Computed values

| formula | symmetry | system | theory | remark | result |
|---|---|---|---|---|---|
| TiMoRu<sub>2</sub> | P4/mmm | +1.6% equibiaxial strain in (100) | r2SCAN meta-GGA | doubtful: the average over energy may be far from the value at the Fermi level itself, and can even change the other way | density of states within about 0.2 eV of the Fermi level 0.724 states/eV per atom |
| LaCuO<sub>2</sub> | P6<sub>3</sub>/mmc | - | r2SCAN meta-GGA | - | median energy of the optical transitions 6.781 eV |